formula  space group  case  measured  theory  E_mig within the (0 0 1) plane [eV]  highest TS energy among impurity hops [eV]  upper limit of the migration energy for three-dimensional diffusion [eV]  activation energy for diffusion [eV]  energy required to form a vacancy [eV]  solute-vacancy binding energy (positive = attractive) [eV]
Ti  P63/mmc  Si migration by the vacancy mechanism, hcp, on Ti's site, paired with a vacancy of Ti  Ti (phase not stated): activation energy of diffusion = 105 kJ/mol (for Si, dilute)  DFT-r2SCAN  1.15  1.15  1.54  3.41  2.34  0.08